Computed values

- Pd at the fcc Cu Σ17(410)[001] symmetric tilt grain boundary, solute on the Cu site 2.2 Å away from the interface plane, boundary area of 0.79 nm² per solute atom: r2SCAN meta-GGA (remark: this method missed its lab check) segregation energy from a substitutional site in bulk Cu (negative if bound) -0.08 eV
- GaP in F-43m, #216, magnesium on the gallium sublattice at the Ga-core Lomer dislocation, Burgers vector 1/2⟨110⟩, line along ⟨110⟩, glide plane (001), core structure: 5/7 ring, one defect per 15.4 Å of line: r2SCAN meta-GGA (remark: this method missed its lab check in Si; includes the potential of a charged line, which depends on the cell; the crystal between the cell's cores is strongly sheared) binding energy to the dislocation (positive if they attract, Fermi level 0.34 eV above the valence band) 0.64 eV, binding energy to the dislocation (positive if they attract, Fermi level 1.14 eV above the valence band) 0.49 eV